Calculated properties

Task: estimate the harmonic transition-state theory on r2SCAN+rVV10//rev-vdW-DF2 result for the reaction Rh(hfac)(CO)2* + O* → Rh(hfac)(CO)* + CO2* on Rh(211) (hfac: hexafluoroacetylacetonate) (remark: the same calculation in rev-vdW-DF2 missed its lab check on barriers; the saddle is only one stage's, and another may be higher; DFT didn't follow the whole path; the slab's lower magnetic state isn't used).
Answer: log10 of the forward rate constant in s⁻¹ at 200 °C, per site at unit coverages -2.5, log10 of the forward rate constant in s⁻¹ at 300 °C, per site at unit coverages 0.1, log10 of the forward rate constant in s⁻¹ at 400 °C, per site at unit coverages 1.9 and base-10 logarithm of the per-site reverse rate constant in s⁻¹ at 300 °C and unit coverages 1.1

Task: estimate the optB88-vdW//rev-vdW-DF2 result for the reaction Mo(CH2CHCHCH2)3(g) + 12 HCOOH(g) → Mo(s) + 24 CO(g) + 21 H2(g) (remark: this method missed its lab check, putting depositions too far uphill).
Answer: electronic energy change of the reaction, ΔE 26.51 eV, free energy change of the reaction at 200 °C, 1 bar of each gas -0.04 eV, free energy change of the reaction at 300 °C, 1 bar of each gas -4.47 eV and free energy change of the reaction at 400 °C, 1 bar of each gas -8.92 eV

Task: estimate the r²SCAN result for a hydroxyl's H at interstitial H (charge -1; with two electrons trapped on metals) in In-Zn-O in the amorphous phase (In:Zn at. ratio 1:5) (remark: such values missed their lab check, which had only other elements; a learned potential made the glass; most sites may ionize in a larger cell; some sites include a lasting rearrangement of the glass; most sites are probably less stable than at charge +1).
Answer: ²H quadrupole coupling e²qQ/h (C_Q), average magnitude over 8 sites 0.222 MHz, ²H C_Q magnitude (min. of 8 sites) 0.145 MHz, ²H C_Q magnitude (max. of 8 sites) 0.300 MHz, 1σ scatter of absolute ²H C_Q values over 8 sites 0.060 MHz, ²H quadrupole coupling e²qQ/h (C_Q), average magnitude over the 3 sites with the H-bearing O bonded to 1 In and 2 Zn 0.230 MHz and size of the quadrupole coupling C_Q of ²H (mean over the 3 sites where its O is bonded to 3 Zn) 0.196 MHz

Task: estimate the r²SCAN result for an O atom (bonded to 3 In; to 2 In and 1 Zn without the defect; 2.00 Å from the defect) at an O vacancy (charge +2; the missing O was bonded to 2 In and 2 Zn; nearest metals In at 2.0 Å, In at 2.2 Å, Zn at 2.7 Å, Zn at 3.2 Å and Zn at 3.7 Å) in a-InGaZnO (In:Ga:Zn = 1:3:2) (remark: not checked against measurements; a learned potential made the glass; without the cell's charged background, about 0.2 eV higher per unit of positive charge; with the core hole its sign may differ).
Answer: O 1s binding energy shift in the initial-state approximation, relative to the O mean in the pristine film 0.09 eV and initial-state O 1s core-level shift (CLS) from the same atom's binding energy in the pristine structure 0.43 eV